Formula  System  Method  Remark  Result
subsurface F interstitial at the Mo(321) stepped surface  1.8 F atoms/nm², most stable site up to 2.15 Å deep  rev-vdW-DF2  a host atom moved far off its site  vertical offset of F above the highest atoms of the clean substrate -2.36 Å; nearest-neighbor F–Mo distance 2.14 Å; QTAIM charge of F -0.80 e
substitutional F impurity at a lattice site 4.4 Å beneath the (111) surface of Ir  -  rev-vdW-DF2  -  vertical offset of F above the highest atoms of the clean substrate -4.91 Å; Δr(F) relative to the lattice site 0.51 Å; nearest-neighbor F–Ir distance 2.39 Å; QTAIM charge of F -0.64 e; maximal displacement magnitude among host atoms 0.06 Å
substitutional F at a top-layer Si site of the Si/Ti-terminated Ti5Si3(0001) surface  F relaxes off the site  rev-vdW-DF2  metastable, as the impurity lies over 1 eV lower away from the site  vertical offset of F above the highest atoms of the clean substrate 0.72 Å; Δr(F) relative to the lattice site 1.25 Å; nearest-neighbor F–Ti distance 1.96 Å; QTAIM charge of F -0.78 e; maximal displacement magnitude among host atoms 0.56 Å
one F atom in Ru(10-10) (substitutional site, top surface layer)  F relaxes off the site  rev-vdW-DF2  -  vertical offset of F above the highest atoms of the clean substrate 1.16 Å; Δr(F) relative to the lattice site 2.06 Å; nearest-neighbor F–Ru distance 2.04 Å; QTAIM charge of F -0.62 e; maximal displacement magnitude among host atoms 0.10 Å
F_Ta defect at a depth of 3.3 Å in N-terminated ε-TaN(10-11)  F relaxes off the site  rev-vdW-DF2  -  vertical offset of F above the highest atoms of the clean substrate -4.33 Å; Δr(F) relative to the lattice site 1.66 Å; nearest-neighbor F–Ta distance 2.08 Å; nearest-neighbor F–N distance 2.35 Å; QTAIM charge of F -0.72 e; maximal displacement magnitude among host atoms 0.31 Å
fluorine atom adsorbed on the Al/Ni termination of NiAl(110)  1.4 F atoms/nm², most stable site  rev-vdW-DF2  has an imaginary mode, so a lower structure may lie near  vertical offset of F above the highest atoms of the clean substrate 1.94 Å; nearest-neighbor F–Al distance 1.70 Å; QTAIM charge of F -0.86 e
F in place of one Si atom in the top plane of the Mo/Si-terminated tetragonal MoSi2(110) surface  F relaxes off the site  rev-vdW-DF2  -  vertical offset of F above the highest atoms of the clean substrate 1.38 Å; Δr(F) relative to the lattice site 2.30 Å; nearest-neighbor F–Si distance 1.80 Å; QTAIM charge of F -0.85 e; maximal displacement magnitude among host atoms 0.12 Å
substitutional F impurity at a lattice site 4.5 Å beneath the (111) surface of Pd  -  rev-vdW-DF2  -  vertical offset of F above the highest atoms of the clean substrate -4.70 Å; Δr(F) relative to the lattice site 0.20 Å; nearest-neighbor F–Pd distance 2.60 Å; QTAIM charge of F -0.65 e; maximal displacement magnitude among host atoms 0.06 Å
substitutional F at the Co site 3.8 Å below the Si-terminated CoSi2(111) surface  F relaxes off the site  rev-vdW-DF2  -  vertical offset of F above the highest atoms of the clean substrate -3.51 Å; Δr(F) relative to the lattice site 1.07 Å; nearest-neighbor F–Si distance 1.81 Å; QTAIM charge of F -0.98 e; maximal displacement magnitude among host atoms 0.48 Å
subsurface interstitial F under the Si-terminated NiSi2(111) surface  2.0 F atoms/nm², most stable site up to 2.58 Å deep  rev-vdW-DF2  -  vertical offset of F above the highest atoms of the clean substrate -2.03 Å; nearest-neighbor F–Si distance 1.86 Å; QTAIM charge of F -0.95 e
one fluorine atom incorporated on the aluminum sublattice of RuAl at 2.1 Å below the Al/Ru-terminated (110) face  -  rev-vdW-DF2  -  vertical offset of F above the highest atoms of the clean substrate -1.61 Å; Δr(F) relative to the lattice site 0.52 Å; nearest-neighbor F–Ru distance 2.13 Å; QTAIM charge of F -0.66 e; maximal displacement magnitude among host atoms 0.15 Å
F in place of one Co atom 3.0 Å below the Co/Si-terminated CoSi(100) surface  F relaxes off the site  rev-vdW-DF2  -  vertical offset of F above the highest atoms of the clean substrate -2.62 Å; Δr(F) relative to the lattice site 0.93 Å; nearest-neighbor F–Si distance 1.79 Å; nearest-neighbor F–Co distance 2.18 Å; QTAIM charge of F -0.91 e; maximal displacement magnitude among host atoms 0.54 Å
one F atom in Cu(100) (substitutional site, top surface layer)  F relaxes off the site  rev-vdW-DF2  -  vertical offset of F above the highest atoms of the clean substrate 1.20 Å; Δr(F) relative to the lattice site 2.34 Å; nearest-neighbor F–Cu distance 2.07 Å; QTAIM charge of F -0.70 e; maximal displacement magnitude among host atoms 0.12 Å
F in place of one Si atom in the top plane of the Si-terminated C49-TiSi2(021) surface  axes a < c < b, F relaxes off the site  rev-vdW-DF2  the real surface would probably be partly covered by its own adatoms  vertical offset of F above the highest atoms of the clean substrate 0.33 Å; Δr(F) relative to the lattice site 1.61 Å; nearest-neighbor F–Ti distance 2.06 Å; QTAIM charge of F -0.74 e; maximal displacement magnitude among host atoms 0.19 Å
atomic F on the Ni/Si-terminated NiSi(111) surface  axes b < a < c, the most weakly bound atom of an adsorbed layer of 10.4 F atoms/nm² (8 per cell), with the others left on the surface, most stable site  rev-vdW-DF2  metastable, as a structure with a displaced host atom lies lower  vertical offset of F above the highest atoms of the clean substrate 1.47 Å; nearest-neighbor F–Si distance 1.64 Å; nearest-neighbor F–F distance between this atom and the rest of the layer 2.71 Å; QTAIM charge of F -0.81 e
F in place of one Ti atom 1.3 Å below the Al-terminated γ-TiAl(110) surface  indices of the four-atom cell, F relaxes off the site  rev-vdW-DF2  metastable, as a structure with a displaced host atom lies lower  vertical offset of F above the highest atoms of the clean substrate 0.31 Å; Δr(F) relative to the lattice site 2.22 Å; nearest-neighbor F–Al distance 1.84 Å; nearest-neighbor F–Ti distance 2.08 Å; QTAIM charge of F -0.91 e; maximal displacement magnitude among host atoms 0.49 Å
atomic F on the Al/Ir-terminated IrAl(110) surface  2.0 F atoms/nm², most stable site  rev-vdW-DF2  has an imaginary mode, so a lower structure may lie near  vertical offset of F above the highest atoms of the clean substrate 2.18 Å; nearest-neighbor F–Al distance 1.69 Å; QTAIM charge of F -0.85 e
F-substituted IrSi(011) (Si-terminated, one Si → F, site depth 1.5 Å)  axes b < a < c  rev-vdW-DF2  metastable, as a structure with a displaced host atom lies over 1 eV lower  vertical offset of F above the highest atoms of the clean substrate -1.20 Å; Δr(F) relative to the lattice site 0.49 Å; nearest-neighbor F–Ir distance 2.15 Å; nearest-neighbor F–Si distance 2.63 Å; QTAIM charge of F -0.66 e; maximal displacement magnitude among host atoms 0.21 Å
Al-terminated θ-CuAl2(001) with subsurface interstitial F  the most weakly bound atom of an adsorbed layer of 9.6 F atoms/nm² (7 per cell), with the others left on the surface, most stable site up to 2.15 Å deep  rev-vdW-DF2  the layer reconstructs the surface, and other reconstructions may be lower; a whole plane shifted sideways, so it may depend on the slab's size; metastable, as a structure with a displaced host atom lies lower  vertical offset of F above the highest atoms of the clean substrate -1.62 Å; nearest-neighbor F–Al distance 1.81 Å; nearest-neighbor F–F distance between this atom and the rest of the layer 2.83 Å; QTAIM charge of F -1.02 e
subsurface interstitial F under the W(110) surface  the most weakly bound atom of an adsorbed layer of 5.3 F atoms/nm² (3 per cell), with the others left on the surface, most stable site 2.15 to 4.3 Å deep  rev-vdW-DF2  -  vertical offset of F above the highest atoms of the clean substrate -3.64 Å; nearest-neighbor F–W distance 2.04 Å; nearest-neighbor F–F distance between this atom and the rest of the layer 5.70 Å; QTAIM charge of F -0.83 e
substitutional F on one Si site 0.5 Å below the Si-terminated (112) surface of tetragonal WSi2  F relaxes off the site  rev-vdW-DF2  a whole plane shifted sideways, so it may depend on the slab's size; metastable, as the impurity lies lower away from the site  vertical offset of F above the highest atoms of the clean substrate 0.61 Å; Δr(F) relative to the lattice site 1.90 Å; nearest-neighbor F–Si distance 1.74 Å; QTAIM charge of F -0.84 e; maximal displacement magnitude among host atoms 0.38 Å
the transition state for diffusion of F into the Si-terminated TaSi2(10-12) surface  1.0 F atoms/nm², between its most stable site on the surface and that up to 2.15 Å deep  rev-vdW-DF2  -  vertical offset of F above the highest atoms of the clean substrate -1.40 Å; nearest-neighbor F–Si distance 1.75 Å; nearest-neighbor F–Ta distance 2.14 Å; QTAIM charge of F -0.93 e
F in place of one Si atom 5.1 Å below the Si-terminated PtSi(011) surface  axes b < a < c  rev-vdW-DF2  -  vertical offset of F above the highest atoms of the clean substrate -5.13 Å; Δr(F) relative to the lattice site 0.58 Å; nearest-neighbor F–Pt distance 2.36 Å; QTAIM charge of F -0.69 e; maximal displacement magnitude among host atoms 0.40 Å
saddle-point configuration for an inward F hop at the (Al,Co)-terminated CoAl(110) surface  1.5 F atoms/nm², between its most stable site on the surface and that up to 2.15 Å deep  rev-vdW-DF2  -  vertical offset of F above the highest atoms of the clean substrate -1.09 Å; nearest-neighbor F–Al distance 1.89 Å; nearest-neighbor F–Co distance 2.04 Å; QTAIM charge of F -0.96 e